Simulation summary

crystal, symmetry, system, theory, result
V4C2AsSe, P-6m2, constrained to the Ti4C2AsSe lattice, HSE06, DOS near E_F (about ±0.2 eV) 0.497 states/eV per atom
palladium nickel copper silicide PdNiCuSi, I-4m2, -, rMS-RPBEl, DOS near E_F (about ±0.2 eV) 0.392 states/eV per atom; average Fermi velocity 6.474 10⁵ m/s
Ta3N2, R-3c, -, PBEsol, DOS near E_F (about ±0.2 eV) 0.450 states/eV per atom; Hill shear modulus 146.6 GPa; Hill-averaged Young's modulus 381.4 GPa; C11 519.2 GPa; C12 202.4 GPa; C13 238.5 GPa
Ag-La-Y compound AgLa2Y, P4mm, -, rMS-RPBEl, DOS near E_F (about ±0.2 eV) 1.367 states/eV per atom; average Fermi velocity 2.771 10⁵ m/s